Calculated properties

Within r²SCAN, InPdRhLa (space group P$\bar{3}$m1) is found to have a nearest neighbours (Pd–In) of 2.75 Å, a nearest neighbours (Rh–In) of 2.75 Å and a nearest neighbours (La–Rh) of 2.92 Å.
Sr$_{2}$Cs$_{3}$Cl$_{7}$ (space group I4/mmm) was studied in r2SCAN+rVV10, where its nearest neighbours (Sr–Cl) equals 2.80 Å and its nearest neighbours (Cs–Cl) equals 3.36 Å.
Within r2SCAN+rVV10, GaK$_{3}$Cs$_{6}$Sb$_{4}$ (space group P6$_{3}$/mmc) is found to have a nearest neighbours (Ga–Sb) of 2.65 Å, a nearest neighbours (K–Sb) of 3.57 Å and a nearest neighbours (Cs–K) of 3.74 Å.
Within r²SCAN, Ti3Cu2Al (space group P4/mmm) is found to have a nearest neighbours (Ti–Cu) of 2.70 Å and a nearest neighbours (Al–Al) of 2.79 Å.
Within r²SCAN, Zn$_{4}$LaSi$_{3}$ (space group P4/mmm) is found to have a nearest neighbours (Si–Si) of 2.33 Å, a nearest neighbours (Zn–Si) of 2.53 Å and a nearest neighbours (La–Zn) of 3.27 Å.
CdMgS$_{2}$ (space group P3m1) was studied in r²SCAN, where its nearest neighbours (Mg–S) equals 2.45 Å and its nearest neighbours (Cd–S) equals 2.53 Å.
Within r²SCAN, Zn$_{8}$Au$_{2}$Pd (space group Imm2) is found to have a nearest neighbours (Zn–Zn) of 2.52 Å, a nearest neighbours (Au–Zn) of 2.58 Å and a nearest neighbours (Pd–Zn) of 2.61 Å.
Within r²SCAN, GaPt$_{6}$Ca$_{2}$B (space group R$\bar{3}$m) is found to have a nearest neighbours (Pt–B) of 2.09 Å, a nearest neighbours (Pt–Ga) of 2.53 Å and a nearest neighbours (Ca–Pt) of 3.04 Å.
MoTlLiCl$_{6}$ (space group C2) was studied in r2SCAN+U+rVV10, where its nearest neighbours (Mo–Cl) equals 2.36 Å, its nearest neighbours (Li–Cl) equals 2.48 Å and its nearest neighbours (Tl–Cl) equals 3.08 Å.
PtCo$_{2}$V$_{2}$ (space group P4/mbm) was studied in r²SCAN, where its nearest neighbours (V–Co) equals 2.34 Å and its nearest neighbours (Co–Pt) equals 2.61 Å.
Nd$_{2}$CeLa$_{3}$N$_{6}$ (space group C2/m) was studied in r²SCAN, where its nearest neighbours (Ce–N) equals 2.48 Å, its nearest neighbours (Nd–N) equals 2.59 Å and its nearest neighbours (La–N) equals 2.60 Å.
Within r²SCAN, Sn$_{2}$Ga$_{3}$In$_{2}$ (space group P$\bar{1}$) is found to have a nearest neighbours (Ga–Ga) of 2.66 Å, a nearest neighbours (Ga–Sn) of 2.76 Å and a nearest neighbours (In–Ga) of 2.82 Å.
Mg$_{2}$CdBr$_{6}$·12H$_{2}$O (space group R$\bar{3}$) was studied in r2SCAN+rVV10, where its nearest neighbours (O–H) equals 0.97 Å, its nearest neighbours (Mg–O) equals 2.05 Å, its nearest neighbours (H–Br) equals 2.27 Å and its nearest neighbours (Cd–Br) equals 2.79 Å.
Within r²SCAN, RuCo$_{3}$La$_{2}$As$_{4}$ (space group P$\bar{4}$m2) is found to have a nearest neighbours (Co–As) of 2.35 Å, a nearest neighbours (Ru–As) of 2.48 Å and a nearest neighbours (La–As) of 3.13 Å.
Within r²SCAN, TiZr$_{3}$Hf$_{3}$N$_{8}$ (space group R$\bar{3}$m) is found to have a nearest neighbours (Ti–N) of 2.11 Å, a nearest neighbours (Hf–N) of 2.22 Å and a nearest neighbours (Zr–N) of 2.27 Å.
Within r²SCAN, Mg2PuN3 (space group Pnma) is found to have a nearest neighbours (Pu–N) of 2.01 Å and a nearest neighbours (Mg–N) of 2.14 Å.